Simulation summary

| Crystal | Case | Method | Remark | Infrared intensity (per cell, field normal to the surface) [km/mol] |
|---|---|---|---|---|
| clean p(2×2)-reconstructed Si(100) surface with asymmetric dimers | band of the rock of CH3 bonded to C (mixed with the rock of CH3 bonded to N; rock of CH2 bonded to C and N; the highest in wavenumber of 4 such; one mode per cell) at the reacting site after the step Hf(NEtMe)4 → Hf(NEtMe)3* + NEtMe*, simulation cell of 1.2 nm² | DFT (PBEsol) | not checked against measurements; the product may have lower forms | 3.5 |
| amorphous SiO₂ surface carrying 4.1 × 10¹⁴ OH/cm² | band of the O-H stretch of hydrogen-bonded OH bonded to Si (the higher in wavenumber of 2 such; one mode per cell) at the reacting site before the step O-H* + O-SiH3* → (O)2SiH2* + H2 (earlier: SiH3(NiPr2) binds at O-H and loses NiPr2 as HNiPr2), simulation cell of 1.5 nm² | rev-vdW-DF2 | not checked against measurements; one small patch, and a learned potential made the glass | 17 |